Within r2SCAN, Ni3Zn9Zr2 [C2/c, #15] is found to have a Bader volume averaged over Zr sites of 14.9 Å3, a Bader volume averaged over Ni sites of 13.9 Å3 and a Bader volume averaged over Zn sites of 14.2 Å3.
Within r²SCAN+rVV10, Bi4CaIn [Cmcm, #63] is found to have a Bader volume averaged over Ca sites of 15.6 Å3, a Bader volume averaged over In sites of 29.2 Å3 and a Bader volume averaged over Bi sites of 35.9 Å3.
C10H10N4OS [P-1] was studied in r²SCAN+rVV10, where its Bader volume averaged over C sites equals 9.6 Å3, its Bader volume averaged over H sites equals 5.6 Å3, its Bader volume averaged over O sites equals 16.6 Å3, its Bader volume averaged over N sites equals 12.8 Å3 and its Bader volume averaged over S sites equals 30.5 Å3.
(NH4)2Si(NH3)S3·2NH3 [P-1, #2] was studied in r²SCAN+rVV10, where its Bader volume averaged over Si sites equals 5.2 Å3, its Bader volume averaged over N sites equals 17.4 Å3, its Bader volume averaged over H sites equals 3.3 Å3 and its Bader volume averaged over S sites equals 35.3 Å3.
Within r2SCAN, AlAu2Ga2 [P6_3/mmc, #194] is found to have a Bader volume averaged over Au sites of 26.4 Å3, a Bader volume averaged over Ga sites of 15.4 Å3 and a Bader volume averaged over Al sites of 9.1 Å3.
Within r2SCAN, HfRu2Sc [Fm-3m, #225] is found to have a Bader volume averaged over Sc sites of 9.7 Å3, a Bader volume averaged over Hf sites of 13.3 Å3 and a Bader volume averaged over Ru sites of 21.5 Å3.
Within r2SCAN, CaPd4Si3 [P4/mmm, #123] is found to have a Bader volume averaged over Ca sites of 12.8 Å3, a Bader volume averaged over Pd sites of 18.9 Å3 and a Bader volume averaged over Si sites of 14.6 Å3.
YTe (yttrium monotelluride) [P6_3/mmc, #194] was studied in r²SCAN+rVV10, where its Bader volume averaged over Y sites equals 17.3 Å3 and its Bader volume averaged over Te sites equals 40.8 Å3.